DFT results

formula	symmetry	functional	ε(0)
Ca1 Ge1 P2 S6	P21, No. 4	r2SCAN+rVV10	18.1
Na3LiTi2O6	C2/m	HSE06 hybrid DFT	27.4